DFT results

crystal & case & theory & remark & result \\
\hline
α-cristobalite SiO2(101) with 4.9 single silanols per nm² & band of the Hf-O stretch of OH bonded to Hf (the highest in wavenumber of 3 such; one mode per cell) at the reacting site before the step Hf-O-H* + AlMe3 → Hf-O-AlMe2* + CH4 (earlier: HfCl4 binds at O-H and loses Cl as HCl, then H2O replaces the grafted group's Cl with OH, releasing HCl (three times)), 1.6 nm² cell & r2SCAN+rVV10 & not checked against measurements; less sure, as it couples to atoms that were held & absolute IR intensity A per cell (E-field perpendicular to the surface) 96 km/mol \\
amorphous InGaZnO4 slab bearing 6.9 OH per square nanometer of surface & band of the rock of CH3 bonded to Al (the lower in wavenumber of 2 such; 2 modes per cell) at the reacting site before the step O-H* + O-AlMe2* → (O)2AlMe* + CH4 (earlier: AlMe3 monomer binds at O-H and loses Me as CH4), supercell cross-section 1.2 nm² & r2SCAN+rVV10 & not checked against measurements; one small patch, and a learned potential made the glass; noisy force constants & absolute IR intensity A per cell (E-field perpendicular to the surface) 7.1 km/mol \\
β-Si3N4(0001) functionalized with NH2 at 6.0/nm² and NH at 6.0/nm² & band of the symmetric C-H stretch of CH3 bonded to O (2 modes per cell) at the reacting site after the step N-H* + SiPh(OMe)3 → N-SiPh(OMe)2* + MeOH, supercell cross-section 1.5 nm² & GGA-PBEsol & not checked against measurements; the product may have lower forms; rough, from few k-points & sum of the two in-plane components of the infrared intensity per cell 120 km/mol \\
hydroxylated (-111)-oriented monoclinic HfO2 surface with 2.3 × 10¹⁴ terminal and 2.3 × 10¹⁴ bridging OH per cm² & band of the bend of OH bonded to two Hf (the higher in wavenumber of 2 such; 2 modes per cell) at the reacting site before the step O-H* + Si(nPr)Cl3 → O-Si(nPr)Cl2* + HCl, supercell cross-section 1.3 nm² & GGA-PBEsol & not checked against measurements & absolute IR intensity A per cell (E-field perpendicular to the surface) 0.7 km/mol \\
bare Mo(110) & band of the symmetric Mo-N stretch of NH bonded to C and two Mo (mixed with the skeletal bend at C bonded to two C, Mo and N; one mode per cell) at the reacting site after the step aniline → NHPh* + H* (aniline dissociates at a bond to H), 1.1 nm² cell & GGA-PBEsol & not checked against measurements; the product may have lower forms & absolute IR intensity A per cell (E-field perpendicular to the surface) 0.2 km/mol \\
clean Ru(0001) surface & band of the umbrella of CH3 bonded to Ru and Si (2 modes per cell) at the reacting site before the step SiMe3* → SiMe2* + Me* (earlier: SiMe3(NMe2) dissociates at its bond to NMe2), supercell cross-section 1.0 nm² & GGA-PBEsol & not checked against measurements & absolute IR intensity A per cell (E-field perpendicular to the surface) 3.5 km/mol \\
clean Si(001)-2×1, with its top two layers of Ge & band of the rock of AsH2 bonded to Ge (one mode per cell) at the reacting site after the step AsH3(g) → AsH2* + H* (at the two atoms of one dimer (bare Ge and bare Ge)), supercell cross-section 2.4 nm² & rev-vdW-DF2 & not checked against measurements; the product may have lower forms & absolute IR intensity A per cell (E-field perpendicular to the surface) 1.8 km/mol \\